Simulation summary

- MnNiCu2 (#139): HISS total magnetic moment per atom 1.25 Bohr magnetons per atom
- CrTiCoSi (#216): DFT-r2SCAN (remark: doubtful: the run may have ended in a false, metastable or unconverged electronic or spin state) total magnetic moment per atom 1.22 Bohr magnetons per atom
- Ba4MgTe5 (#139): DFT-PBEsol elastic constant C13 11.30 GPa, elastic constant C33 77.67 GPa, elastic constant C44 11.05 GPa, Poisson's ratio (Hill) 0.271, longitudinal sound velocity vl (polycrystalline) 3.308 km/s, shear sound speed (polycrystalline) 1.853 km/s
- Ta2TiNb3 (#166), on the lattice of Ta2Nb3V: DFT-HSE06 computed bandgap energy 0.00 eV